Calculated properties

With r2SCAN, we obtain for CaMg2Al2N4 (Cm) (at 300 K) a κ_L along a in a single 100 nm grain of 6.0 W m⁻¹ K⁻¹, a lattice thermal conductivity along the b axis within a single 100 nm grain of 12 W m⁻¹ K⁻¹ and a lattice thermal conductivity along the c axis within a single 100 nm grain of 6.4 W m⁻¹ K⁻¹.

With r2SCAN, we obtain for Ba2Ta15O32 (R-3) (at 300 K) (remark: metallic, and in good metals electrons carry most of the heat; the lattice part leaves out scattering by electrons, so may be too high) a κ_L along a in a single 100 nm grain of 1.9 W m⁻¹ K⁻¹, a lattice thermal conductivity along the b axis within a single 100 nm grain of 1.9 W m⁻¹ K⁻¹ and a lattice thermal conductivity along the c axis within a single 100 nm grain of 1.4 W m⁻¹ K⁻¹.

With r2SCAN+U, we obtain for Ca1 F6 Mn1 (No. 148) (T/K = 300) a κ_L along a in a single 100 nm grain of 1.3 W m⁻¹ K⁻¹, a lattice thermal conductivity along the b axis within a single 100 nm grain of 1.3 W m⁻¹ K⁻¹ and a lattice thermal conductivity along the c axis within a single 100 nm grain of 1.7 W m⁻¹ K⁻¹.

Calculations on Ba4 O6 Pt1 (No. 167) (T/K = 600) with r2SCAN yield a κ_L along a in a single 100 nm grain of 1.3 W m⁻¹ K⁻¹, a lattice thermal conductivity along the b axis within a single 100 nm grain of 1.3 W m⁻¹ K⁻¹ and a lattice thermal conductivity along the c axis within a single 100 nm grain of 1.5 W m⁻¹ K⁻¹.

Calculations on aluminum sulfide (Al2S3) (No. 9) (T/K = 300) with r2SCAN yield a κ_L along a in a single 100 nm grain of 7.2 W m⁻¹ K⁻¹, a lattice thermal conductivity along the b axis within a single 100 nm grain of 5.6 W m⁻¹ K⁻¹ and a lattice thermal conductivity along the c axis within a single 100 nm grain of 7.7 W m⁻¹ K⁻¹.

Calculations on Be1 La3 S7 V1 (No. 173) (T/K = 600) with r2SCAN yield a κ_L along a in a single 100 nm grain of 0.66 W m⁻¹ K⁻¹, a lattice thermal conductivity along the b axis within a single 100 nm grain of 0.66 W m⁻¹ K⁻¹ and a lattice thermal conductivity along the c axis within a single 100 nm grain of 1.2 W m⁻¹ K⁻¹.

With r2SCAN+rVV10, we obtain for Mg2Ga2Se4S (P-3m1) (at 300 K) a κ_L along a in a single 100 nm grain of 4.4 W m⁻¹ K⁻¹, a lattice thermal conductivity along the b axis within a single 100 nm grain of 4.4 W m⁻¹ K⁻¹ and a lattice thermal conductivity along the c axis within a single 100 nm grain of 0.57 W m⁻¹ K⁻¹.

Calculations on Ca3 Ga1 Na3 P4 (No. 186) (T/K = 300) with r2SCAN yield a κ_L along a in a single 100 nm grain of 1.3 W m⁻¹ K⁻¹, a lattice thermal conductivity along the b axis within a single 100 nm grain of 1.3 W m⁻¹ K⁻¹ and a lattice thermal conductivity along the c axis within a single 100 nm grain of 1.4 W m⁻¹ K⁻¹.

Calculations on B2 C2 Sr1 (No. 140) (T/K = 300) with r2SCAN yield a κ_L along a in a single 100 nm grain of 28 W m⁻¹ K⁻¹, a lattice thermal conductivity along the b axis within a single 100 nm grain of 28 W m⁻¹ K⁻¹ and a lattice thermal conductivity along the c axis within a single 100 nm grain of 6.3 W m⁻¹ K⁻¹.

With r2SCAN, we obtain for La2 O2 S3 Sn1 (No. 62) (T/K = 300) a κ_L along a in a single 100 nm grain of 2.0 W m⁻¹ K⁻¹, a lattice thermal conductivity along the b axis within a single 100 nm grain of 0.85 W m⁻¹ K⁻¹ and a lattice thermal conductivity along the c axis within a single 100 nm grain of 1.8 W m⁻¹ K⁻¹.

With r2SCAN+rVV10, we obtain for Cd2 S1 Te1 (No. 115) (T/K = 300) a κ_L along a in a single 100 nm grain of 2.4 W m⁻¹ K⁻¹, a lattice thermal conductivity along the b axis within a single 100 nm grain of 2.4 W m⁻¹ K⁻¹ and a lattice thermal conductivity along the c axis within a single 100 nm grain of 1.7 W m⁻¹ K⁻¹.

Calculations on Mn1 Ni1 O6 Tb2 (No. 14) (T/K = 600) with r2SCAN+U yield a κ_L along a in a single 100 nm grain of 2.6 W m⁻¹ K⁻¹, a lattice thermal conductivity along the b axis within a single 100 nm grain of 2.6 W m⁻¹ K⁻¹ and a lattice thermal conductivity along the c axis within a single 100 nm grain of 2.8 W m⁻¹ K⁻¹.

With r2SCAN, we obtain for F6 Rb2 Tc1 (No. 164) (T/K = 300) a κ_L along a in a single 100 nm grain of 1.1 W m⁻¹ K⁻¹, a lattice thermal conductivity along the b axis within a single 100 nm grain of 1.1 W m⁻¹ K⁻¹ and a lattice thermal conductivity along the c axis within a single 100 nm grain of 0.93 W m⁻¹ K⁻¹.

Calculations on sodium yttrium oxide (NaYO2) (No. 15) (T/K = 600) with r2SCAN yield a κ_L along a in a single 100 nm grain of 2.2 W m⁻¹ K⁻¹, a lattice thermal conductivity along the b axis within a single 100 nm grain of 2.3 W m⁻¹ K⁻¹ and a lattice thermal conductivity along the c axis within a single 100 nm grain of 2.5 W m⁻¹ K⁻¹.

Calculations on Al1 Bi1 S3 (No. 14) (T/K = 300) with r2SCAN+rVV10 yield a κ_L along a in a single 100 nm grain of 1.2 W m⁻¹ K⁻¹, a lattice thermal conductivity along the b axis within a single 100 nm grain of 1.7 W m⁻¹ K⁻¹ and a lattice thermal conductivity along the c axis within a single 100 nm grain of 0.85 W m⁻¹ K⁻¹.

Calculations on As2 Ca1 O6 (No. 193) (T/K = 600) with r2SCAN yield a κ_L along a in a single 100 nm grain of 8.1 W m⁻¹ K⁻¹, a lattice thermal conductivity along the b axis within a single 100 nm grain of 8.1 W m⁻¹ K⁻¹ and a lattice thermal conductivity along the c axis within a single 100 nm grain of 3.1 W m⁻¹ K⁻¹.

Calculations on Ca1 Sr4 Te5 (No. 139) (T/K = 300) with r2SCAN+rVV10 yield a κ_L along a in a single 100 nm grain of 5.6 W m⁻¹ K⁻¹, a lattice thermal conductivity along the b axis within a single 100 nm grain of 5.6 W m⁻¹ K⁻¹ and a lattice thermal conductivity along the c axis within a single 100 nm grain of 3.3 W m⁻¹ K⁻¹.

With r2SCAN+rVV10, we obtain for Ge1 K1 S4 Y1 (No. 4) (T/K = 300) a κ_L along a in a single 100 nm grain of 1.2 W m⁻¹ K⁻¹, a lattice thermal conductivity along the b axis within a single 100 nm grain of 1.2 W m⁻¹ K⁻¹ and a lattice thermal conductivity along the c axis within a single 100 nm grain of 0.57 W m⁻¹ K⁻¹.

Calculations on Cd1 Mg2 O3 (No. 9) (T/K = 600) with r2SCAN yield a κ_L along a in a single 100 nm grain of 5.0 W m⁻¹ K⁻¹, a lattice thermal conductivity along the b axis within a single 100 nm grain of 3.9 W m⁻¹ K⁻¹ and a lattice thermal conductivity along the c axis within a single 100 nm grain of 5.6 W m⁻¹ K⁻¹.

Calculations on SrFe2(SO3)4 (P2/m) (at 300 K) with r2SCAN+U yield a κ_L along a in a single 100 nm grain of 1.9 W m⁻¹ K⁻¹, a lattice thermal conductivity along the b axis within a single 100 nm grain of 3.8 W m⁻¹ K⁻¹ and a lattice thermal conductivity along the c axis within a single 100 nm grain of 1.8 W m⁻¹ K⁻¹.

Calculations on B1 Ba4 Mn3 O10 (No. 38) (T/K = 300) with r2SCAN+U yield a κ_L along a in a single 100 nm grain of 2.4 W m⁻¹ K⁻¹, a lattice thermal conductivity along the b axis within a single 100 nm grain of 1.0 W m⁻¹ K⁻¹ and a lattice thermal conductivity along the c axis within a single 100 nm grain of 1.4 W m⁻¹ K⁻¹.

Calculations on Mo1 O12 Sc6 (No. 148) (T/K = 300) with r2SCAN yield a κ_L along a in a single 100 nm grain of 3.3 W m⁻¹ K⁻¹, a lattice thermal conductivity along the b axis within a single 100 nm grain of 3.3 W m⁻¹ K⁻¹ and a lattice thermal conductivity along the c axis within a single 100 nm grain of 4.5 W m⁻¹ K⁻¹.

With r2SCAN+rVV10, we obtain for Mo2 Se3 Te1 (No. 187) (T/K = 300) a κ_L along a in a single 100 nm grain of 18 W m⁻¹ K⁻¹, a lattice thermal conductivity along the b axis within a single 100 nm grain of 18 W m⁻¹ K⁻¹ and a lattice thermal conductivity along the c axis within a single 100 nm grain of 0.39 W m⁻¹ K⁻¹.

With r2SCAN, we obtain for Au1 O1 Rb1 (No. 139) (T/K = 300) a κ_L along a in a single 100 nm grain of 1.2 W m⁻¹ K⁻¹, a lattice thermal conductivity along the b axis within a single 100 nm grain of 1.2 W m⁻¹ K⁻¹ and a lattice thermal conductivity along the c axis within a single 100 nm grain of 1.3 W m⁻¹ K⁻¹.

With r2SCAN, we obtain for Na5 O6 Re1 (No. 12) (T/K = 300) a κ_L along a in a single 100 nm grain of 2.5 W m⁻¹ K⁻¹, a lattice thermal conductivity along the b axis within a single 100 nm grain of 2.1 W m⁻¹ K⁻¹ and a lattice thermal conductivity along the c axis within a single 100 nm grain of 2.3 W m⁻¹ K⁻¹.

Calculations on platinum disulfide (PtS2) (No. 186) (T/K = 300) with r2SCAN+rVV10 yield a κ_L along a in a single 100 nm grain of 42 W m⁻¹ K⁻¹, a lattice thermal conductivity along the b axis within a single 100 nm grain of 42 W m⁻¹ K⁻¹ and a lattice thermal conductivity along the c axis within a single 100 nm grain of 1.2 W m⁻¹ K⁻¹.

With r2SCAN+rVV10, we obtain for Ga2 Se2 Te1 (No. 109) (T/K = 300) a κ_L along a in a single 100 nm grain of 1.7 W m⁻¹ K⁻¹, a lattice thermal conductivity along the b axis within a single 100 nm grain of 1.7 W m⁻¹ K⁻¹ and a lattice thermal conductivity along the c axis within a single 100 nm grain of 1.3 W m⁻¹ K⁻¹.

Calculations on Cr1 O4 Zr1 (No. 13) (T/K = 600) with r2SCAN+U yield a κ_L along a in a single 100 nm grain of 4.4 W m⁻¹ K⁻¹, a lattice thermal conductivity along the b axis within a single 100 nm grain of 3.2 W m⁻¹ K⁻¹ and a lattice thermal conductivity along the c axis within a single 100 nm grain of 4.5 W m⁻¹ K⁻¹.

Calculations on ZnCoSnO4 (Imma) (at 600 K) with r2SCAN+U yield a κ_L along a in a single 100 nm grain of 4.6 W m⁻¹ K⁻¹, a lattice thermal conductivity along the b axis within a single 100 nm grain of 6.8 W m⁻¹ K⁻¹ and a lattice thermal conductivity along the c axis within a single 100 nm grain of 5.0 W m⁻¹ K⁻¹.

With r2SCAN, we obtain for Sr4PtO6 (R-3c) (at 300 K) a κ_L along a in a single 100 nm grain of 2.6 W m⁻¹ K⁻¹, a lattice thermal conductivity along the b axis within a single 100 nm grain of 2.6 W m⁻¹ K⁻¹ and a lattice thermal conductivity along the c axis within a single 100 nm grain of 3.1 W m⁻¹ K⁻¹.

Calculations on α-Y2Si2O7 (P-1) (at 600 K) with r2SCAN yield a κ_L along a in a single 100 nm grain of 1.5 W m⁻¹ K⁻¹, a lattice thermal conductivity along the b axis within a single 100 nm grain of 1.5 W m⁻¹ K⁻¹ and a lattice thermal conductivity along the c axis within a single 100 nm grain of 1.4 W m⁻¹ K⁻¹.

With r2SCAN, we obtain for As2 Ru3 Ti2 (No. 160) (T/K = 300) a κ_L along a in a single 100 nm grain of 8.6 W m⁻¹ K⁻¹, a lattice thermal conductivity along the b axis within a single 100 nm grain of 8.6 W m⁻¹ K⁻¹ and a lattice thermal conductivity along the c axis within a single 100 nm grain of 6.0 W m⁻¹ K⁻¹.